Computed values

According to r2SCAN, KBa₇In₄Nb₄O₂₄ in P4̄3m has a bulk modulus of 154 GPa.
According to PBEsol, the hafnium tantalum carbide Hf₂Ta₂C₃ in C2/m has a bulk modulus of 233 GPa.
According to r2SCAN, ZnSi2N2 in Pbca has a bulk modulus of 40 GPa.
At the r2SCAN level, intermetallic Na₁₄Tl in P4₂/mnm shows a bulk modulus of 9 GPa.
According to r2SCAN+rVV10, ordered Sn₀.₅Ge₀.₅Te in R3m has a bulk modulus of 36 GPa.
At the r2SCAN level, BaSrBiTaO₆ in Pc shows a bulk modulus of 115 GPa.
According to r2SCAN+U, the titanium rhenium oxide Ti₅ReO₁₂ in P1̄ has a bulk modulus of 183 GPa.
At the r2SCAN+D4 level, V2O5 in C2/m shows a bulk modulus of 55 GPa. As measured, V2O5 (Pmmn) has a bulk modulus of 50 GPa.